Computed values

MoIr2Rh (Cmcm, #63), Ni_Rh defect, on 1 of 8 sublattice sites
functional: vdW-DF-cx
remark: doubtful: it includes the strain energy of another functional's geometry
substitution energy E_sub: 0.45 eV